Simulation summary

amorphous ternary oxide containing indium and gallium in a mole ratio of 1 to 5, Ga atom (bonded to 5 O; 2.62 Å from the defect) at interstitial H (charge +1; as a hydroxyl; nearest metals Ga at 2.5 Å, In at 2.6 Å, Ga at 2.6 Å, Ga at 2.7 Å and In at 2.8 Å) | DFT (r2SCAN) (remark: not checked against measurements; a learned potential made the glass; without the cell's charged background, about 0.2 eV higher per unit of positive charge; with the core hole its sign may differ) | Ga 1s binding energy shift without final-state effects, relative to the Ga average in the defect-free film: 0.62 eV | initial-state chemical shift of the Ga 1s XPS binding energy from the same atom's defect-free value: 0.46 eV
amorphous In-Ga-Zn oxide (In:Ga:Zn = 1:4:1), Ga atom (bonded to 4 O; 3.45 Å from the defect) at an O vacancy holding one H (charge -1; as H on metal; the missing O was bonded to 1 In, 1 Ga and 2 Zn; nearest metals Zn at 1.9 Å, Zn at 2.0 Å, Ga at 2.2 Å, In at 2.2 Å and Ga at 3.4 Å) | DFT (r2SCAN) (remark: not checked against measurements; a learned potential made the glass; metals trap two of the electrons, and in HSE06 such forms are almost never as stable as charge +1; includes a lasting rearrangement of the glass; without the cell's charged background, about 0.2 eV higher per unit of positive charge; with the core hole its sign may differ) | Ga 1s binding energy shift without final-state effects, relative to the Ga average in the defect-free film: 0.12 eV | initial-state chemical shift of the Ga 1s XPS binding energy from the same atom's defect-free value: 0.16 eV
amorphous ternary oxide containing gallium and zinc in a mole ratio of 5 to 1, Ga atom (with a share of the trapped electrons; neighbours O at 1.92, 1.93 and 1.99 Å; nearest metal Ga at 2.53 Å; 1.47 Å from the defect) at an O vacancy (charge 0; the missing O was bonded to 3 Ga; nearest metals Ga at 1.5 Å, Ga at 1.6 Å, Ga at 2.3 Å, Ga at 3.4 Å and Ga at 3.4 Å) | DFT (r2SCAN) (remark: not checked against measurements; a learned potential made the glass; with the core hole its sign may differ) | Ga 1s binding energy shift without final-state effects, relative to the Ga average in the defect-free film: -0.02 eV | initial-state chemical shift of the Ga 1s XPS binding energy from the same atom's defect-free value: -0.04 eV
amorphous ternary oxide containing gallium and zinc in a mole ratio of 2 to 1, Ga atom (bonded to 4 O and 1 H; to 5 O without the defect; 1.75 Å from the defect) at an O vacancy holding two H (charge +2; as one H on metal and a hydroxyl; the missing O was bonded to 2 Ga and 1 Zn; nearest metals Ga at 1.8 Å, Ga at 1.9 Å, Zn at 3.2 Å, Ga at 3.4 Å and Ga at 3.5 Å) | DFT (r2SCAN) (remark: not checked against measurements; a learned potential made the glass; without the cell's charged background, about 0.2 eV higher per unit of positive charge; with the core hole its sign may differ) | Ga 1s binding energy shift without final-state effects, relative to the Ga average in the defect-free film: 0.79 eV | initial-state chemical shift of the Ga 1s XPS binding energy from the same atom's defect-free value: 0.74 eV
amorphous ternary oxide containing gallium and zinc in a mole ratio of 1 to 1, Ga atom (bonded to 4 O; 3.97 Å from the defect) at interstitial H (charge -1; as H on metal; nearest metals Zn at 1.6 Å, Zn at 1.8 Å, Ga at 2.8 Å, Zn at 2.9 Å and Zn at 2.9 Å) | DFT (r2SCAN) (remark: not checked against measurements; a learned potential made the glass; usually not the lowest form at this charge; without the cell's charged background, about 0.2 eV higher per unit of positive charge; with the core hole its sign may differ) | Ga 1s binding energy shift without final-state effects, relative to the Ga average in the defect-free film: -0.27 eV | initial-state chemical shift of the Ga 1s XPS binding energy from the same atom's defect-free value: -0.19 eV
amorphous form of Ga₂O₃, Ga atom (bonded to 5 O; 2.82 Å from the defect) at an O vacancy (charge +2; the missing O was bonded to 3 Ga; nearest metals Ga at 1.7 Å, Ga at 2.1 Å, Ga at 2.8 Å, Ga at 3.1 Å and Ga at 3.6 Å) | DFT (r2SCAN) (remark: not checked against measurements; a learned potential made the glass; includes a lasting rearrangement of the glass; without the cell's charged background, about 0.2 eV higher per unit of positive charge; with the core hole its sign may differ) | Ga 1s binding energy shift without final-state effects, relative to the Ga average in the defect-free film: 0.02 eV | initial-state chemical shift of the Ga 1s XPS binding energy from the same atom's defect-free value: 0.28 eV